Simulation summary

r²SCAN ΔSCF on HSE06 geometries predicts that a Si atom (bonded to 1 O at 1.64 Å and 3 Si at 2.31 to 2.33 Å; 2.0 Å into the Si from the interface) in a stack of SiO2/Si(110) (model 2) (remark: atoms' shifts narrowly missed their lab check; one small model of the interface; the frozen core made Si's shifts 12% too large in test molecules) has a Si 2p binding energy shift relative to the average inside the Si layer of 0.68 eV.